At the GGA-PBEsol level, InPd₂Sb [Pmma] (+2% (010) biaxial strain, out-of-plane dimension fixed) shows a theoretical bandgap energy of 0.00 eV.
According to GGA-PBEsol, TaSi₃C₂Ge₂ [Pm] has a DOS within ~0.2 eV of EF of 0.294 states/eV per atom.
According to GGA-PBEsol, a two-dimensional structure of WSeTe (under an in-plane biaxial strain of +2.4%) has a theoretical direct gap Eg,dir of 1.026 eV.
At the r²SCAN+D3(BJ) level, AlB6N7 [Fmm2] (at 1 GPa) shows an electron effective mass of 0.50 m_0.
At the r²SCAN level, Sr2FeNbO6 [P4/mmm] (+3% biaxial strain in the (110) plane) shows a net magnetic moment μ of 0.47 μB per atom.
At the MACE-MPA-0 (machine-learned potential) level, Al₄Rh₃ [Cm] shows an incompressibility of 101 GPa.
According to PBE+D3(BJ), NaLiBa2As2 [P-62m] has a formation energy from the elements of -1.04 eV atom⁻¹.
According to GGA-PBE, low quartz (silica) (4.5 GPa) has an electron effective mass of 0.48 m_0. In the lab, SiO2 (amorphous) shows an electron mass of 0.5 m_e (film, tunnelling effective mass, thermally grown thin oxide, Fowler-Nordheim tunnelling).
At the GGA-PBE level, delta-WN [P-6m2] (+1% biaxial strain in the (0001) plane) shows a theoretical bandgap energy of 0.00 eV.
According to r²SCAN, GaNaSiO₄ [I2₁2₁2₁] (3 GPa) has an electron effective mass of 0.42 m_0.
According to HSE06@PBE, InGaTe2 [P-6m2] has a theoretical bandgap energy of 0.75 eV.
At the PBE+D3(BJ) level, TiPtS2Se2 [P3m1] shows a theoretical density of 6.413 g/cc, an avg. NN distance rNN of 2.451 angstrom, an a-axis length of 3.542 angstrom, a lattice constant c of 22.16 angstrom and a mean distance between the titanium site and the 6 closest atoms of 2.505 angstrom.
According to DFT-LDA, NiCoGe₄ [R3̄m] ([0001] axis strained uniaxially by -1%) has a volume per atom of 14.3 Å3/atom.
According to SevenNet-0 (machine-learned potential), RhCu3Al8 [C2] has a volume per atom of 15.0 Å3/atom.
According to DFT-LDA, AlGaScN₃ [Imm2] (+1% isotropic strain within the (001) plane) has an E_strain of 2.935 meV per atom and an average in-plane stress (tensile positive) of 5.447 GPa.
According to GGA-PBEsol, In2BiF [P4/nmm] has a volume per atom of 24.8 Å3/atom.